4H-SiC, Mo$_{\mathrm{i}}$, spin-polarized, total moment 2 μB at charge state +2 and 1 μB at charge state +1 by HISS (remark: the spin is unsure; this method missed its lab check) -> transition level ε(2+/+) measured from the VBM 1.18 eV, transition level ε(2+/+) measured down from the CBM 2.50 eV
baddeleyite-type HfO$_2$, C$_{\mathrm{O}}$, O sublattice position coordinated by 3 Hf atoms, mean separation 2.08 Å, total spin magnetization 0 μB (charge state +2), 1 μB (charge state +1), metastable state of the +2 defect by HISS (remark: one charge is never the lowest (negative U); the spin is unsure; a lower electronic state was found; this method missed its lab check) -> transition level ε(2+/+) measured from the VBM 3.30 eV, transition level ε(2+/+) measured down from the CBM 3.28 eV